Simulation summary

CaAgTe2 in C2 was studied in r2SCAN, where its net magnetization equals 0.00 μB/atom. Co1 Mn3 Ti2 in P63/mmc was studied in r2SCAN, where its net magnetization equals 1.26 μB/atom. Within r2SCAN+U, Fe22 O40 Zn7 in Cm is found to have a net magnetization of 1.16 μB/atom. Within r2SCAN+rVV10, Cu6 In1 P3 in Pmm2 is found to have a net magnetization of 0.00 μB/atom. Within r2SCAN, Ca5 Ni3 O12 Y1 in C2 is found to have a net magnetization of 0.00 μB/atom. Within r2SCAN, Eu1 Pt1 Te5 Ti1 in Pm (remark: the magnetic order is undecided) is found to have a net magnetization of 0.88 μB/atom. Bi6 Sn5 Te1 Zn4 in F-43m was studied in r2SCAN+rVV10, where its net magnetization equals 0.00 μB/atom. Ca3Ti2VN6 in P-1 was studied in r2SCAN, where its net magnetization equals 0.00 μB/atom. Within r2SCAN, Co1 Fe5 N2 Pd2 in I4/mmm is found to have a net magnetization of 1.65 μB/atom. Within r2SCAN, Cu1 Mg1 Pd1 in P21/m is found to have a net magnetization of 0.00 μB/atom. Within r2SCAN, O6 Rh1 W1 Y1 in P212121 is found to have a net magnetization of 0.00 μB/atom. gamma-In2Se3 was studied in HSE06+D3, where its net magnetization equals 0.00 μB/atom.